Calculated properties

Compound & Space group & Method & Remark & Result \\
\hline
BaZn3 & R-3m & r2SCAN & metallic, and in good metals electrons carry most of the heat & bulk over shear modulus 2.42; longitudinal sound speed 3.44 km/s; transverse sound speed 1.78 km/s; mean sound speed 1.99 km/s; Debye temperature 204 K; minimum lattice thermal conductivity 0.46 W/(m K) \\
L21 Mn$_2$TiSi & - & r²SCAN with spin–orbit coupling & - & spin magnetisation 0.49 T \\
Sc$_2$Zr$_4$In$_3$ & C2/m & r2SCAN & - & shear modulus 31.7 GPa; Young's modulus 84.6 GPa; Poisson ratio 0.33; density 6.49 g/cm³; hydrostatic bulk modulus 83.9 GPa; universal anisotropy index 8.5 \\
Nb$_8$Pd & I4/mmm & r2SCAN & - & width of hyperbolic range 0.00 eV; mean interband ε2 from 800 to 2500 nm 71 \\
K$_3$SrPu$_2$O$_9$ & Cm & r²SCAN shifted to the HSE06 gap & - & refractive index at long wavelengths 2.07; electronic permittivity 4.27; refractive index at 589 nm 2.17; birefringence at long wavelengths 0.061; birefringence at 589 nm 0.080; onset of direct absorption at 1 per μm 2.60 eV \\
SrMg$_3$Ir & Pm$\bar{3}$m & r2SCAN & - & absorption of a small sphere in water (400 to 700 nm) 16 μm²/μm³; absorption of a small sphere in water (700 to 1350 nm) 15 μm²/μm³ \\
Hf$_6$Ir$_7$Al$_{16}$ & Fm$\bar{3}$m & r2SCAN & - & theoretical band gap 0.00 eV \\
Cs$_2$Au$_2$SnS$_4$ & Fddd & r²SCAN+rVV10 & - & electron density of states mass 0.42 m_e; effective density of conduction states at 300 K 6.9e+18 per cm³; distance to the next conduction band 0.62 eV; hole mass 2.4 m_e; hole density of states mass 6.3 m_e; effective density of valence states at 300 K 4e+20 per cm³ \\